Crystal; Space group; System; Method; Calculated lowest direct band-gap energy E_dir [eV]
ordered Si₀.₅Ge₀.₅; R3̄m, no. 166; -; WC; 0.414
BiSb₃Te₆; -; 2D sheet; r2SCAN+rVV10; 1.074
PbSiP₂; P3m1, no. 156; biaxially strained by +1.6% in the (0001) plane; LDA; 0.547
scheelite-type AgTcO4; I41/a; +3% uniaxial strain along [001]; r2SCAN; 1.875
Ti₂N₂O; Cmc2₁, no. 36; (100) biaxial strain, ε_∥ = -3%, ε_⊥ = 0; PBE0; 4.197
BaHf₂O₅; C2/m, no. 12; uniaxial strain ε = +2.25% along [010]; HSE06@PBE; 5.445
Y₃GeN₃O₂; Fmm2, no. 42; biaxially strained by -0.75% in the (001) plane; LDA; 2.301
MoSSe; P6̄m2, no. 187; biaxially strained by +1% in the (0001) plane; PBE; 0.741